Computed values

- PdNi5Al6 (C2/m): DFT-PBEsol d$_{min}$(Ni–first shell) 2.472 Å, distance from Ni to its farthest first-shell neighbor 2.530 Å
- ordered NiGe$_{0.25}$Si$_{0.75}$ (Pm): DFT-PBE d$_{min}$(Ni–first shell) 2.280 Å, distance from Ni to its farthest first-shell neighbor 2.790 Å
- ordered PtNiSi$_{0.5}$Ge$_{1.5}$ (Pm): DFT-PBEsol d$_{min}$(Ni–first shell) 2.264 Å, distance from Ni to its farthest first-shell neighbor 2.907 Å
- Ag2Cu3NiSn2 (Pm): DFT-PBE d$_{min}$(Ni–first shell) 2.678 Å, distance from Ni to its farthest first-shell neighbor 3.111 Å